Computed values

Calculations on Pt₂TiV₅ (space group P4̄m2) with r2SCAN yield a mass per unit volume of 10.27 g/cm3, a mean distance to the closest neighbouring atom of 2.479 angstrom, a unit-cell parameter a of 4.815 angstrom, a cell length c of 4.834 angstrom, a mean bond length at the Ti site for 14-fold coordination of 2.804 angstrom and a mean bond length at the V site for 14-fold coordination of 2.801 angstrom.